a-InGaZnO$_{4}$ at a low density of 4.75 g/cm³, O atom (bonded to 1 In and 2 Ga; 3.46 Å from the defect) at an O vacancy holding one H (charge -1; as H on metal; the missing O was bonded to 2 In and 1 Ga; nearest metals Ga at 1.7 Å, In at 2.6 Å, Ga at 3.2 Å, Zn at 3.3 Å and In at 3.5 Å) | DFT-r2SCAN (remark: such values missed their lab check; a learned potential made the glass; it may ionize in a larger cell; metals trap two of the electrons, and in HSE06 such forms are almost never as stable as charge +1) | ¹⁷O QCC (C_Q) 4.67 MHz | EFG asymmetry parameter η 0.30